{"formula": "interstitial H in a-InGaZnO4 at a reduced density of 4.75 g/cm³", "case": "168-atom supercell, sample 6", "xc": "HSE06 (relaxed in HSE06)", "remark": "a learned potential made the glass; not checked against measurements; the RPA puts such levels lower in energy", "depth of the (+1/-1) level below the conduction band edge with each charge state at its most stable site and only the hydride counted at -1 [eV]": -0.48, "CTL (+1/-1) depth from the CBM, most stable site at each charge [eV]": -0.11}